Simulation summary

According to PBEsol, V2IrRh5 intermetallic (Amm2) has a formation energy of -0.4 eV/atom. At the HSE06 level, BaMg intermetallic (P4/mmm) (remark: doubtful: it includes the strain energy of another functional's geometry) shows a formation energy of -0.1 eV/atom. At the rVV10 level, SnBiSbTe4 (P2/m) shows a formation energy of -0.2 eV/atom. At the SevenNet-0 (machine-learned potential) level, CsTiSe2 (cesium titanium selenide) (C2/c) shows a formation energy of -1.3 eV/atom. According to LDA, ordered Sn0.8Ge0.2S0.2Se1.8 (Cm) (remark: doubtful: it includes the strain energy of another functional's geometry) has a formation energy of -0.3 eV/atom. According to GAM, Ti4VPd3 intermetallic (P4/mmm) (remark: doubtful: it includes the strain energy of another functional's geometry) has a formation energy of -0.3 eV/atom. According to PBEsol, TiRu3RhAl3 intermetallic (P4mm) has a formation energy of -0.8 eV/atom. At the HSE06 level, LaInO3 (lanthanum indium oxide) (P63/mmc) shows a formation energy of -2.6 eV/atom. According to HSE06, Ta3Ti3In2 intermetallic (I4mm) has a formation energy of 0.0 eV/atom. At the MACE-MPA-0 (machine-learned potential) level, ordered Mg0.25Cd0.25Hg0.25Zn0.25S (I-4) shows a formation energy of -0.7 eV/atom. At the MACE-MPA-0 (machine-learned potential) level, ordered Hf0.5Ti0.5NiSi (R3m) shows a formation energy of -0.7 eV/atom. According to r2SCAN, Hf4Te3Se (C2) has a formation energy of -0.8 eV/atom. According to PBEsol, Cu2SiS2Se (Imm2) has a formation energy of -0.4 eV/atom. According to PBEsol, VNi5 intermetallic (C2/m) has a formation energy of -0.2 eV/atom. At the HSE06 level, BaAg2GaGe (barium silver gallium germanide) (P4/nmm) (remark: doubtful: it includes the strain energy of another functional's geometry) shows a formation energy of -0.3 eV/atom. At the SevenNet-l3i5 (machine-learned potential) level, LaYSbBi (R3m) shows a formation energy of -1.1 eV/atom. According to r2SCAN, Cd4AsSe2I (I-4) has a formation energy of -0.6 eV/atom. At the r2SCAN level, Ba3CuIn (C2/m) shows a formation energy of -0.2 eV/atom. According to PET-OMat-S (machine-learned potential), SrAgGe3 (strontium silver germanide) (I4mm) has a formation energy of -0.3 eV/atom. At the PET-OMat-S (machine-learned potential) level, Ba6Au3Sb2As (Immm) shows a formation energy of -0.9 eV/atom. According to rVV10, Re2STe3 (P-1) has a formation energy of -0.2 eV/atom. According to r2SCAN, an isolated sheet of GeBi2Se4 (R-3m) (thickness 1 layer) (remark: doubtful: it includes the strain energy of another functional's geometry) has a formation energy of -0.3 eV/atom. According to PBEsol, Ba6IrPt (R-3) has a formation energy of -0.3 eV/atom. According to r2SCAN, BiSbOS2 (Cm) has a formation energy of -0.7 eV/atom.